Simulation summary

compound & space group & system & functional & surface energy [J/m²] \\
\hline
eta6-Cu5Sn4 & C2 & (110) surface & r²SCAN & 0.79 \\
Hg₈Zn₇TiO₁₆(011̄5) surface & C2/m, monoclinic & - & r²SCAN & 0.43 \\
WNi₆Zn(001) surface & P4/mmm, tetragonal & nonmagnetic calculation & r²SCAN & 2.21 \\
CaRh2Ge2 & I4/mmm & (105) surface & LDA & 1.40 \\